At the GGA-PBEsol level, perovskite thallium manganese fluoride shows a highest spin moment of any atom of 4.477 Bohr magnetons, a MCA energy (positive for easy-axis anisotropy) of 0.000 meV atom⁻¹, a K_u of 0.000 MJ/m³ and an atomic orbital magnetic moment (most magnetic element) of 0.000 Bohr magnetons. In the lab, TlMnF3 (Pm-3m) shows an ordered moment of 4.9 μB (cubic perovskite, for Mn, 4.2 K, neutron diffraction). At the rMS-RPBEl level, Ni₃CuAl₆ (#156) shows an electronic DOS in a window of about ±0.2 eV centered on the Fermi energy of 0.232 states/eV per atom. According to MACE-MPA-0 (machine-learned potential), KLi₂LaBr₆ (#146) has an elastic tensor component C44 of 5.06 GPa, an isotropic Poisson ratio (VRH) of 0.347, a longitudinal sound speed in the polycrystalline material of 2.397 km/s, a polycrystalline transverse sound velocity of 1.160 km/s and a θ_D^el of 122.9 K. At the PET-MAD-S 1.6 (machine-learned potential) level, Cd2SnS3 (P-3m1) shows a bulk modulus K of 69 GPa.